Computed values

When CaAgAu2Zn4 in R-3m, #166 is calculated with r²SCAN, the number of electrons in occupied 4d states per Ag atom is 9.9, the Ag 4d-band center vs. E_F (occupied states) is -5.34 eV, the number of electrons in occupied 5d states per Au atom is 9.8, the Au 5d-band center vs. E_F (occupied states) is -4.91 eV, the number of electrons in occupied 3d states per Zn atom is 10 and the Zn 3d-band center vs. E_F (occupied states) is -7.63 eV.